K1 Na1 O4 S1 (P-3m1, No. 164), (01-12) surface plane, top layer 2 O, then O, from the bulk band edges
functional: r2SCAN
EA: -0.56 eV

CaGe4O9 (C2), (001) surface, ending in O over GeO2 and Ge, from the bulk band edges
functional: r2SCAN
EA: 4.55 eV

Al4 Mn3 O12 Y1 (Im-3, No. 204), (211) surface plane, top layer O, then MnAl (out of YMnAl2) and O, from the bulk band edges
functional: r2SCAN+U
EA: 4.31 eV

VS (P63/mmc), (21-30) surface, ending in S over 2 V, S and S, from the bulk band edges
functional: r2SCAN
EA: 3.52 eV

ternary skutterudite Rh2Ge3Se3, (01-12) surface plane, top layer Se, then 2 Ge, from the bulk band edges
functional: HSE06
EA: 3.93 eV

C3 Co1 N3 Sr3 (P6_3/m, No. 176), (0001) surface plane, top layer C3 Co1 N3 Sr3, then C3 Co1 N3 Sr3, from the bulk band edges
functional: HSE06
EA: 1.13 eV

Ag2 Ga2 S3 Te1 (C2, No. 5), (001) surface plane, top layer S, then Ga, from the bulk band edges
functional: r2SCAN
EA: 4.70 eV

As1 Bi1 Mn1 O5 (P-1, No. 2), (001) surface plane, top layer O, then As, from the bulk band edges
functional: r2SCAN+U
EA: 4.01 eV

Gd2 O14 S2 Te2 Zn1 (P-1, No. 2), (011) surface plane, top layer O, then half a layer of S2O2, O, O and Gd, from the bulk band edges
functional: r2SCAN
EA: 5.12 eV

Ba2 O2 Ru1 Se2 (C2/m, No. 12), (20-1) surface plane, top layer Ba, then O, from the bulk band edges
functional: HSE06
EA: 1.83 eV

Mn3 O8 Zn3 (C2/m, No. 12), (11-1) surface plane, top layer half a layer of Zn, then Mn2O4, from the bulk band edges
functional: r2SCAN
EA: 4.32 eV

Mg1 Sb4 Te7 (P-3m1, No. 164), (0001) surface plane, top layer Te, then Sb, Te and Sb, from the bulk band edges
functional: r2SCAN+rVV10
EA: 4.21 eV

Sr2ZrO4 (Pbam), (111) surface, ending in 2 O over SrO, from the bulk band edges
functional: r2SCAN
EA: 0.50 eV

Tutton salt Rb2Mn(SO4)2·6H2O, (10-2) surface plane, top layer H, then H and H, from the bulk band edges
functional: HSE06
EA: 0.53 eV

dolomite calcium magnesium carbonate, (01-12) surface plane, top layer C, then O, from the bulk band edges
functional: HSE06
EA: 1.61 eV

Ba3 C3 N3 Rh1 (P6_3/m, No. 176), (10-10) surface plane, top layer N, then Ba, from the bulk band edges
functional: r2SCAN
EA: 1.29 eV

C2H10AlB5N2O10 (Pc), (010) surface, ending in H (out of OH) over O (out of OH) and H, from the bulk band edges
functional: r2SCAN+rVV10
EA: 1.65 eV

NiSc7Br12 (R-3), (31-42) surface, ending in Sc over NiSc5Br12, from the bulk band edges
functional: r2SCAN+rVV10
EA: 3.43 eV

Ga2Te3 (Cc), (010) surface, ending in GaTe2 over Te, from the bulk band edges
functional: r2SCAN+rVV10
EA: 4.04 eV

CaMg3SiN4 (I41/a), (101) surface, ending in Mg over Mg (out of MgN), MgN, N (out of MgN) and CaMg, from the bulk band edges
functional: r2SCAN
EA: 0.30 eV

Ba4In6O13 (Iba2), (100) surface, ending in half a plane of O over O, from the bulk band edges
functional: HSE06
EA: 4.32 eV

Ag1 Cu1 Si1 Te4 Zn1 (I-4, No. 82), (001) surface plane, top layer Ag (out of AgCu), then 2 Te, from the bulk band edges
functional: HSE06
EA: 3.69 eV

chalcopyrite GaAlN2, (110) surface plane, top layer GaAlN2, then GaAlN2, from the bulk band edges
functional: r2SCAN
EA: 2.80 eV

pyroxene-type BiGaO3, (100) surface plane, top layer half a layer of O, then O and BiGa, from the bulk band edges
functional: r2SCAN
EA: 3.45 eV